Computed values

Q: What does rVV10 give for W2N3 (space group P63/mmc) (at 3 GPa)?
A: The theoretical E_gap is 0.00 eV.

Q: What does r2SCAN+rVV10 give for Hf₃SSe₂Te₃ (space group P3m1, trigonal) (biaxially strained by -0.8% in the (0001) plane)?
A: The lattice parameter a is 3.800 Å, the lattice parameter c is 19.50 Å, the ρ_calc is 7.546 g cm⁻³, the avg. NN distance rNN is 2.728 Å, the shortest bond length from Hf to its first coordination sphere is 2.540 Å and the maximum first-shell bond length around hafnium is 2.853 Å.

Task: estimate the r²SCAN result for W7Si (space group I4/mmm) (on the lattice of Ta7Si).
Answer: avg. NN distance rNN 2.811 Å and average W-site bond length (8 nearest neighbors) 2.834 Å

Task: estimate the PET-OMat-S (machine-learned potential) result for Ta₂W₂Co (space group I4/mmm, tetragonal) (at the lattice parameters of Ta₂W₂Ru).
Answer: elastic stiffness coefficient c44 71.37 GPa, νH 0.343, longitudinal sound velocity vl (polycrystalline) 4.280 km s⁻¹, transverse wave speed cT in a polycrystalline solid 2.094 km s⁻¹ and Debye temperature from elastic wave velocities 275.1 K